Calculated properties

With TPSS, we obtain for tetragonal Ga2Se2Te in #109 ((110)-plane biaxial strain: -4.5%, cell clamped out of plane) a strain energy of 19.60 meV per atom and a ⟨σ_∥⟩ (tension positive) of -2.469 GPa. With GGA-PBEsol, we obtain for rhombohedral Al2Ga5P3Sb4 in #160 ((0001) plane strained biaxially by +1.5%) (remark: without LO-TO splitting) a highest Γ-point phonon frequency of 427 1/cm. Calculations on tetragonal WAgGa2 intermetallic in #123 with HSE yield an average volume per atom of 15.8 Å^3/atom. Calculations on NaBeAs in P63/mmc with r2SCAN+D4 yield a ΔH_f of -0.53 eV per atom. Calculations on tetragonal ordered Mg0.75Zn0.25ZrRh in #107 with GGA-PBEsol yield a compression modulus of 105 GPa. Calculations on cubic TiPtSi (titanium platinum silicide) in #216 with GGA-PBEsol yield an average volume per atom of 16.6 Å^3/atom. Calculations on tetragonal AgCuGeHgSe4 in #82 ((100) plane strained biaxially by +1%) with PET-MAD-S 1.6+D3(BJ) (machine-learned potential) yield a strain energy of 0.663 meV per atom and a ⟨σ_∥⟩ (tension positive) of 0.440 GPa. Calculations on tetragonal BePbSb2 (beryllium lead antimonide) in #122 ((100)-plane biaxial strain: +2%, cell clamped out of plane) with HSEsol yield a near-Fermi-level density of states (DOS, window half-width ≈ 0.2 eV) of 0.035 states/eV per atom, a strain energy of 7.910 meV per atom and a ⟨σ_∥⟩ (tension positive) of 2.147 GPa. With r²SCAN, we obtain for trigonal Cs2RbI3 (cesium rubidium iodide) in #164 a minimum optical phonon frequency ω_min at the Γ point (imaginary modes negative) of 34.22 1/cm. With LDA, we obtain for CuAu-ordered AlCuSe2 a minimum optical phonon frequency ω_min at the Γ point (imaginary modes negative) of 57.05 1/cm. With HSE, we obtain for rhombohedral Se6TeZn7 in #160 an average volume per atom of 24.0 Å^3/atom. Calculations on rhombohedral Ni5Pb intermetallic in #155 (at the lattice parameters of Pd5Pb) with GGA-PBEsol yield an avg. NN distance r_NN of 2.605 angstrom and an avg. NN distance at the Ni site (12 neighbors) of 2.815 angstrom. With optB88-vdW, we obtain for tetragonal ZrZnAl2 intermetallic in #123 a near-Fermi-level density of states (DOS, window half-width ≈ 0.2 eV) of 0.251 states/eV per atom. With PET-OMat-S (machine-learned potential), we obtain for LiMgSeI in R3m a ΔH_f of -1.25 eV per atom. With r²SCAN, we obtain for Pd2InF8 in C2/m (+1% uniaxial strain along [010], other dimensions held) a near-Fermi-level density of states (DOS, window half-width ≈ 0.4 eV) of 0.223 states/eV per atom, a strain energy of 0.567 meV per atom and a σ (uniaxial, tension positive) of 1.482 GPa. With HSE, we obtain for triclinic W8NbMo intermetallic in #2 ((001) plane strained biaxially by -4.5%) a near-Fermi-level density of states (DOS, window half-width ≈ 0.2 eV) of 0.346 states/eV per atom, a strain energy of 118.4 meV per atom and a ⟨σ_∥⟩ (tension positive) of -28.09 GPa. With PET-OMat-S (machine-learned potential), we obtain for orthorhombic La2IrNi2 intermetallic in #71 a minimum optical phonon frequency ω_min at the Γ point (imaginary modes negative) of 73.14 1/cm. With EAM (force field), we obtain for monoclinic ordered Ta5Mo0.5W0.5 in #12 ((001)-plane biaxial strain: +1.5%, cell clamped out of plane) (remark: without LO-TO splitting) a highest Γ-point phonon frequency of 192 1/cm. With PET-MAD-S 1.6 (machine-learned potential), we obtain for monoclinic YAlTe2 (yttrium aluminum telluride) in #6 a ΔH_f of -1.09 eV per atom. With vdW-DF-cx, we obtain for tetragonal BCNi4 in #123 (at the lattice parameters of Ag4BC) a near-Fermi-level density of states (DOS, window half-width ≈ 0.2 eV) of 0.572 states/eV per atom. Calculations on cubic BaF6Si in #225 with PET-MAD-S 1.6 (machine-learned potential) yield a minimum optical phonon frequency ω_min at the Γ point (imaginary modes negative) of -48.35 1/cm. With r²SCAN, we obtain for TaSn in P213 a compression modulus of 156 GPa. Calculations on tetragonal CsK2Au3 intermetallic in #123 with rSCAN (remark: doubtful: the gap is so narrow that the bands may be inverted) yield a reciprocal of the direction-averaged inverse hole effective mass of 0.147 m₀. With r²SCAN, we obtain for CaGeO3 in Cmcm (on the lattice of CaSnO3) an avg. NN distance r_NN of 2.079 angstrom and an avg. NN distance at the Ge site (6 neighbors) of 2.013 angstrom.